First-principles data

According to DFT (LDA), La2RuAlO6 (P4/mmm) has a D(E) averaged from about 0.2 eV below to about 0.2 eV above EF of 0.377 states/eV per atom and a largest atomic spin magnetic moment of 0.000 μ_B.
At the LAK level, CaMgHf2P4 (P4/mmm) (remark: doubtful) shows a D(E) averaged from about 0.2 eV below to about 0.2 eV above EF of 0.180 states/eV per atom.
At the DFT-PBE level, Ge5Sn (I-4m2) (+1.5% [001] uniaxial strain) shows a D(E) averaged from about 0.2 eV below to about 0.2 eV above EF of 0.065 states/eV per atom, an E(ε) − E(0) of 1.296 meV per atom and a uniaxial normal stress (compression negative) of 1.062 GPa.
According to DFT-r2SCAN, an atomically thin sheet of MnFeP2S6 has a D(E) averaged from about 0.2 eV below to about 0.2 eV above EF of 0.415 states/eV per atom, a spin polarization near the Fermi level of -82.88 % and a largest atomic spin magnetic moment of 4.306 μ_B.
At the DFT-PBEsol level, CoPt2Al2 (Imm2) shows a D(E) averaged from about 0.2 eV below to about 0.2 eV above EF of 0.640 states/eV per atom.
At the DFT-PBEsol level, FePt2Au (P4/mmm) (in the FePt2Ni lattice) (remark: doubtful) shows a D(E) averaged from about 0.2 eV below to about 0.2 eV above EF of 0.962 states/eV per atom.
At the TPSS level, Hf2Cd (I4/mmm) shows a D(E) averaged from about 0.2 eV below to about 0.2 eV above EF of 0.655 states/eV per atom and an average vF of 3.585 10⁵ m/s.
According to DFT-PBE, ZrSi2 (Cmcm) has a D(E) averaged from about 0.2 eV below to about 0.2 eV above EF of 0.238 states/eV per atom, a Hill-averaged shear modulus GH of 94.71 GPa, a Young's modulus (Voigt–Reuss–Hill average) of 227.1 GPa, a VRH Poisson's ratio of 0.199, a polycrystalline P-wave velocity of 7.203 km s⁻¹ and a transverse elastic wave velocity in the polycrystal of 4.416 km s⁻¹. Experiment gives it a Young's modulus of 268 GPa (293 K) and a Poisson's ratio of 0.22.